Computed values

rhombohedral VSTe (R-3m) by r²SCAN+D3(BJ) => lowest optical phonon at the zone centre (negative if imaginary) 27.11 cm⁻¹
tetragonal CoNbSi₂ (P4/nmm) by HSE12s => calculated band gap 0.0 eV
Zr3NiO (Cmcm), +2% biaxial strain in the (001) plane, other dimensions held by PBEsol => lowest optical phonon at the zone centre (negative if imaginary) 84.70 cm⁻¹
orthorhombic MnPd₅ (Cmmm) by PBEsol (remark: without LO-TO splitting) => top optical phonon 224 cm⁻¹
orthorhombic AgCNS (Pnnm), -1.5% biaxial strain in the (001) plane by DD-RSH-CAM => calculated smallest direct gap 4.984 eV
hexagonal Zn₃Ag₂Mg (P6/mmm), on the lattice of MgPd2Zn3 by PBEsol => resistivity times mean free path, ρλ (along c) 9.496 10⁻¹⁶ Ω m²
trigonal Zr₂C (P-3m1), on the lattice of Nb2C by SevenNet-l3i5 (machine-learned potential) => lowest optical phonon at the zone centre (negative if imaginary) 189.4 cm⁻¹
trigonal NaKSbH (P3m1) by HSE06 => calculated band gap 1.4 eV
VPbO2 (R-3m) by SevenNet-l3i5 (machine-learned potential) => shear modulus (Hill average) 17.66 GPa, Young's modulus (Hill average) 50.30 GPa, elastic constant C11 129.8 GPa, elastic constant C12 117.0 GPa, elastic constant C13 64.83 GPa, elastic constant C33 257.6 GPa
orthorhombic WNbB₂ (Pmc2₁) by PET-OMat-S (machine-learned potential) => lowest optical phonon at the zone centre (negative if imaginary) 128.3 cm⁻¹
trigonal Zn₂RbCsSb₂ (P-3m1), on the lattice of CsRbZn2As2 by HSE06 => calculated band gap 0.6 eV
monoclinic V₂S₅ (P2₁/m), +1% biaxial strain in the (001) plane by LDA => energy relative to the unstrained cell 1.404 meV/atom, mean in-plane stress, positive in tension 1.258 GPa